crystal	symmetry	method	volume [Å³ per atom]
YPaFe4	F-43m	DFT-r2SCAN	16
Mn3Fe4Pd	Fmmm	DFT-r2SCAN	13
CoSb2-type rhodium diphosphide	-	r²SCAN+rVV10	15
Y3FeNi	C2/m	DFT-r2SCAN	23
Be(NO3)F	I212121	r²SCAN+rVV10	15
GeN	P21/m	DFT-r2SCAN	14
SrMn2AlAsO3	I4mm	DFT-r2SCAN	14
CuCd3Os4O14	C2	r²SCAN+U	12
CuFeSc2O6	Cm	r²SCAN+U	11
BaSrYTaO6	P21	DFT-r2SCAN	15
CaCSbF	C2/m	DFT-r2SCAN	20
Cu2NiO3	C2	r²SCAN+U	10
PtWSe4	C2/m	r²SCAN+rVV10	21
CrNiAg2	Pma2	DFT-r2SCAN	15
Ta2RhZn	P4/nmm	DFT-r2SCAN	16
Ni3GaP3	I4/mmm	r²SCAN+rVV10	14
CoWO3(SeO4)	Cmc21	r²SCAN+U+rVV10	13
CuCo3O4	Cmcm	r²SCAN+U	10
ZrCoPdIn	F-43m	DFT-r2SCAN	17
BaFe2GeSe6	P4212	r²SCAN+rVV10	29
MnFeB2	I41md	DFT-PBEsol	8
TiO(SO3)	P21/c	r²SCAN+U+rVV10	12
Ru2AgGe	Fm-3m	DFT-r2SCAN	14
ZrWMoO7	P-1	DFT-r2SCAN	12